Simulation summary

LAK on r²SCAN geometries run on InGaZnO4 (amorphous), In atom (neighbours O at 2.02, 2.11, 2.11, 2.18 and 2.34 Å; nearest metal Ga at 2.90 Å; 2.34 Å from the defect) at an O vacancy (charge +1; the missing O was bonded to 3 In and 1 Zn; nearest metals Zn at 1.8 Å, In at 2.0 Å, In at 2.3 Å, In at 2.5 Å and Ga at 3.6 Å) (remark: not checked against measurements; a learned potential made the glass; the isotropic part lacks core polarization; this form is never the stable one in HSE06) finished: ¹¹⁵In Fermi contact hyperfine coupling = 198 MHz, ¹¹⁵In hyperfine interaction along the principal axis of weakest coupling = 183 MHz, intermediate-magnitude principal value of the ¹¹⁵In hyperfine tensor = 184 MHz, largest-magnitude principal value of the ¹¹⁵In hyperfine tensor = 229 MHz
rev-vdW-DF2//r²SCAN+rVV10 run on XeF2 on the 2×1 reconstructed Si(100) surface terminated by one H per dimer atom, molecularly adsorbed at 0.85 per nm² (remark: not checked against measurements; at best metastable, as a reacted form is lower in r2SCAN+rVV10) finished: adsorption energy (negative if bound) = -0.21 eV
r²SCAN+rVV10 run on clean Mo(110) surface, Cl atom (bonded to Si) of intact adsorbed SiCl4, areal coverage of 0.89 per square nanometer (remark: at best metastable, as a reacted form is lower) finished: length of the Cl–Si bond = 2.02 angstrom, vertical distance above the highest heavy atom of the adsorbate-free surface = 5.5 angstrom
transition-state theory on rev-vdW-DF2//r²SCAN+rVV10 run on non-crystalline SiO2 with 4.1 surface OH groups per square nanometer, reaction O-H* + MoF6 → O-MoF5* + HF at a full inhibitor layer of acetic acid (bound by AcOH + OH* → C2H3O2* + H2O; 3.4 per nm²), less one molecule per cell,, A = 1.45 nm², P = 10 Pa (remark: not checked against measurements; one patch of a glass that a learned potential made; the slab has a lower form; with estimated vibrations) finished: log₁₀ of the net reaction rate per surface site (s⁻¹) at 250 °C, side reactions ignored = -6.0, log₁₀ of the net reaction rate per surface site (s⁻¹) at 400 °C, side reactions ignored = -4.6, log₁₀ of the net reaction rate per surface site (s⁻¹) at 550 °C, side reactions ignored = -3.7
RPBE on rescaled rev-vdW-DF2 geometries run on Ag in place of one Si atom in the top plane of the Si-terminated NiSi2(111) surface (remark: the same calculation in rev-vdW-DF2 missed its lab check on pure metals) finished: E_f(Ag_Si) with respect to solid Ag and Si = 0.52 eV, segregation energy E_seg with respect to the same type of site at a depth of 4.6 Å (negative if this site is favoured) = -0.13 eV
rev-vdW-DF2 run on CH3CH2CH2CH3 on the (0001) surface of ruthenium finished: internal C-C bond length of the adsorbate = 1.52 angstrom
r²SCAN+rVV10 run on CF adsorbed on the hydroxylated monoclinic HfO2 (-111) surface (2.3 terminal OH/nm² and 2.3 bridging OH/nm²), molecularly adsorbed at 0.76 per nm² (remark: at best metastable, as a reacted form is lower in r2SCAN+rVV10) finished: substrate deformation energy E_def,sub = 1.23 eV, adsorbate preparation energy = 0.12 eV, ΔE_int of the deformed adsorbate and slab = -3.78 eV, nonlocal dispersion contribution to the adsorption energy = -0.16 eV, ΔE_ZPE on adsorption = 0.11 eV, highest normal-mode wavenumber of the adsorbate in the harmonic approximation = 1149 cm⁻¹
ωB97M-V/SMD//B3LYP-D4 with no outer waters run on C5H6N⁺(aq), singlet; ligand, in any protonation state: pyridine finished: HOMO energy = -10.592 eV, ε_LUMO (orbital may be diffuse) = -0.075 eV, solvation free energy (continuum model) = -250.0 kJ/mol, dipole moment about the center of mass = 2.82 D
HSE06 run on an N dangling bond (backed by three Ga) near the interface of Al2O3 on GaN(0001), 1.3 Å into the GaN from interface 2, the N face, (000-1), of GaN against Al2O3 (remark: one site in one model; this method missed its lab check) finished: isotropic N-14 hyperfine coupling constant of the atom with the largest spin density, charge state 0 = 33.7 MHz